Compound & System & Method & Mean coordination bond length ⟨In–O_lig⟩ [Å] & Mean bond length ⟨In–OH⟩ [Å] & In–water bond distance (avg.) [Å] & H-bond count with outer waters (solute as donor) & Hydrogen-bond number N_HB (donor: outer waters, acceptor: solute) \\
\hline
[In(HCO3)(OH)(H2O)4]⁺ dissolved in water & octahedral, singlet, ligand bound by 1 O, protonated at O; ligand, in any protonation state: carbonate & B3LYP-D4/C-PCM with 12 explicit outer waters & 2.167 & 2.110 & 2.230 & 8 & 5 \\